DFT results

At the DFT-PBEsol level, Y$_2$NP in R$\bar{3}$m (-0.8% uniaxial strain along [1-100]) shows an average strain perpendicular to the loading direction of 0.225 %. At the DFT-PBE level, AuCuSnBi in P2/m (-1.6% uniaxial strain along [010]) (remark: doubtful) shows an average strain perpendicular to the loading direction of 0.659 %. At the DFT-PBE level, hexagonal BaTiO3 in P63/mmc (-2% uniaxial strain along [1-100]) shows an average strain perpendicular to the loading direction of 0.486 %. At the DFT-PBEsol level, AuCuAl4 in I422 (+2% uniaxial strain along [001]) shows an average strain perpendicular to the loading direction of -0.475 %. At the DFT-r2SCAN level, Cd$_2$Zn$_2$S$_3$Se in R3m (+1.5% uniaxial strain along [0001]) shows an average strain perpendicular to the loading direction of -0.453 %. At the DFT-PBEsol level, WReO$_6$ in P4/mmm (+2% uniaxial strain along [001]) shows an average strain perpendicular to the loading direction of -0.137 %. At the DFT-PBEsol level, Cr$_3$O in P$\bar{3}$1c (+2.4% uniaxial strain along [0001]) (remark: doubtful) shows an average strain perpendicular to the loading direction of -1.006 %. According to DFT (LDA), Zn$_8$S$_7$Se in P3m1 (+2% uniaxial strain along [0001]) has an average strain perpendicular to the loading direction of -0.504 %.